Computed values

r²SCAN predicts that AcGaN2 (P3121, #152) has a r2SCAN electronic dielectric constant of 6.54.

r2SCAN+U+rVV10 predicts that Fe4Sb2O(CO2)2F20 (P1) has a G of 9 GPa and a Young's modulus of elasticity of 23 GPa.

r²SCAN gives KSr2P (R-3m, #166) an enthalpy of formation of -0.7 eV/atom.

r2SCAN+U predicts that FeAlF5 (Cmcm, #63) has an enthalpy of formation of -3.3 eV/atom.

HSE gives Ba5Sb3 (P63/mcm, #193) a calculated VBM–CBM gap of 0.3 eV.

r2SCAN+DMFT at 600 K, paramagnetic, with an assumed rate for phonons predicts that CaCu3Co4O12 (Im-3, #204) (double counting: following, bands: r2scan, kelvin: 600) (remark: with mostly assumed scattering) has a thermopower at 600 K from DMFT of 155 μV K⁻¹.

r2SCAN+U gives Ba2LaFeO6 (Fm-3m, #225) a maximum local moment m_max of 2.80 μ_B, a net magnetization of 0.00 T and an E(lowest non-FM order) − E(FM) of -5 meV per magnetic atom.

r2SCAN+rVV10 predicts that SnGe2I6 (R-3, #148) has a density of 5.08 g/cm^3, an energy relative to competing phases of 4 meV per atom and a cohesive energy Ec of 2.63 eV/atom.

the bands' velocities (r2SCAN, with PBEsol's spin-orbit correction) gives FeB-type HfB (Pnma, #62) (spin-orbit: if heavy) a Drude plasma energy at the r2SCAN level, with any correction for the spin-orbit interaction of 4.81 eV.

r2SCAN+U gives CrTi2V2O8 (P1) a density of 4.74 g/cm^3 and an energy relative to competing phases of 39 meV per atom.

r2SCAN+rVV10 predicts that Ba2BiSb2 (Immm, #71) has an enthalpy of formation of -1.0 eV/atom.

r²SCAN predicts that half-Heusler HfPtGe has an enthalpy of formation of -1.1 eV/atom.

G₀W₀@r2SCAN predicts that Bi2Mg6Al3SbTe6 (P31m, #157) (start: r²SCAN, carriers: holes) has a minimum directional hole effective mass (G₀W₀) of 0.14 m_e, an assured hole density-of-states effective mass (G0W0) of 0.54 m_e, a G0W0 Fermi surface complexity factor for holes of 4.0 and an assured Nv*K* for holes from single-shot GW of 4.0.

r²SCAN gives the (201) surface of Sc7Ti2TaN10 (P2/m) a surface energy σ of 1.6 J m⁻².

r²SCAN gives ordered Ba1.5Sr0.5ScTaO6 (Pn-3m, #224) an ion-clamped dielectric constant of 4.49, a wavenumber of the lowest optical phonon at the Γ point of 63 cm-1, a highest Γ-point phonon frequency including LO–TO splitting of 828 cm-1, a mean polar phonon frequency of 110 cm-1 and a smallest principal static dielectric constant of 47.8.

r²SCAN predicts that the (11-20) surface of Rb3ReO5 (P-3) has a surface energy σ of 0.2 J m⁻².

HSE predicts that ZnSb2O4 (C2/m, #12) has a min[E_CB2(k) − E_CB1(k)] for k near the CBM (HSE06, up to 5 eV) of 0.37 eV and a limited density-of-states mass md for electrons with the HSE06 hybrid functional of 0.96 m_e.

r²SCAN gives the (131) surface of Cr3Al2Ge4 (C2) a surface energy σ of 1.1 J m⁻².

r²SCAN gives a (20-3) slab of Sc2S3 (C2/m, #12) a surface energy σ of 0.5 J m⁻².

GLLB-SC predicts that spinel ZnGa2O4 (Fd-3m, #227) has a calculated GLLB-SC direct–fundamental gap difference of 0.11 eV.

HSE gives CdTa2O6 (Pnma, #62) a calculated minimum direct energy gap of 5.11 eV.

phonons at Γ and the response to a field (r2SCAN+rVV10) gives ordered Cs0.5Na0.5SnSb (R-3m, #166) an AMSET input static dielectric constant ε0 of 14.3 and a ħω_po of 14 meV.

r2SCAN+rVV10 predicts that a (111) slab of Tl2SiF6 (Fm-3m, #225) has a surface energy σ of 0.2 J m⁻².

a thermal average over PBEsol's bands (fitted to HSE06's, with spin-orbit coupling) gives WSeS (R3m, #160) (carriers: holes) a valence-band conductivity effective mass based on HSE06 bands of 0.590 m_e.